With DD-RSH-CAM, we obtain for CS14 [R-3m] (at 1.5 GPa) a calculated smallest direct gap of 4.274 eV. With HSE, we obtain for calcium iridium zinc carbide (Ca2IrZnC) [P4/mmm] (at 20 GPa) a density of states within about 0.2 eV of the Fermi level of 0.338 states/eV per atom. With r²SCAN, we obtain for Cs2CdPbO4 [P-1] a density of 7.440 g/cm³, a mean distance to the nearest neighbour of 2.430 Å, a lattice constant a of 7.062 Å, a lattice constant b of 7.876 Å and a lattice constant c of 9.331 Å. Calculations on C6H9AlF3NO [P21/c] with vdW-DF-C09 yield a volume of 9 Å³ per atom. With PET-MAD-S 1.6 (machine-learned potential), we obtain for CdLi2SiTe4 [I-42m] a shear modulus (Hill average) of 13.38 GPa, a Young's modulus (Hill average) of 34.80 GPa, an elastic constant C11 of 43.12 GPa, an elastic constant C12 of 27.74 GPa, an elastic constant C13 of 20.89 GPa and an elastic constant C33 of 38.72 GPa. Calculations on LiNbRhTl [F-43m] with r²SCAN yield an electron effective mass of 0.36 electron masses. Calculations on orthorhombic LaInO3 [Pnma] with GGA-PBEsol yield a hole mass (harmonic mean over directions) of 1.048 m_e. Calculations on lead tin selenide (PbSnSe2) [Amm2] with r2SCAN+rVV10 yield a volume of 27 Å³ per atom. Calculations on strontium boride (SrB6) [Pm-3m] with r²SCAN yield a volume of 11 Å³ per atom. Calculations on alpha-CF4 [C2/c] with MN12-SX yield a calculated smallest direct gap of 11.86 eV. With GGA-PBEsol, we obtain for Co2PtNiSi4 [Amm2] a formation energy of -0.6 eV per atom. Calculations on C7H6Cl4N2O2 [Cc] with LDA yield a calculated band gap of 2.6 eV. With GGA-PBEsol, we obtain for WVO4 [I41md] a formation energy of -2.2 eV per atom. Calculations on yttrium rhodium phosphide (YRhP) [I41md] with vdW-DF3-opt2 yield a density of states within about 0.2 eV of the Fermi level of 0.472 states/eV per atom. With r²SCAN, we obtain for francium potassium bromide (Fr3KBr4) [Cmmm] (under uniaxial strain of -1.5% in the [010] direction) (remark: doubtful) a hole mass (harmonic mean over directions) of 1.320 m_e. With PET-MAD-S 1.6 (machine-learned potential), we obtain for CdK2SiTe4 [I-42m] ((110)-plane biaxial strain: +3%, cell clamped out of plane) an energy relative to the unstrained cell of 9.367 meV/atom and a mean in-plane stress, positive in tension of 1.392 GPa. Calculations on CuPd2CaSrGe3 [P1] (under uniaxial strain of -1% in the [001] direction) with GGA-PBEsol yield a calculated band gap of 0.0 eV. With HSE, we obtain for Cs2FeBrF6 [I4/mmm] (spins alternating (110) planes) a largest spin moment on one atom of 4.320 μB. With PBEsol+DMFT, we obtain for intermetallic Cr2Pt2AgAu3 [Fmmm] a largest lasting moment of a d shell in the paramagnet of 4.347 μB and a largest instantaneous moment of a d shell of 4.430 μB. With TPSS, we obtain for SnAsS3 [C2/m] an electron effective mass of 0.26 electron masses. With PET-OMat-S (machine-learned potential), we obtain for intermetallic V2Ru [I4/mmm] a lowest optical phonon at the zone centre (negative if imaginary) of 183.3 cm⁻¹. Calculations on calcium niobium sulfide (CaNbS3) [Pm-3m] (fixed SrNbS3 cell) with r²SCAN yield a density of states within about 0.2 eV of the Fermi level of 0.281 states/eV per atom. With PET-OMat-S (machine-learned potential), we obtain for tantalum germanide (Ta8Ge) [I4/mmm] a bulk modulus of 180 GPa. With PBEsol+DMFT, we obtain for Ni2Pd2TiHf2Sb4 [Pm] (at 8 GPa) a calculated band gap of 0.0 eV.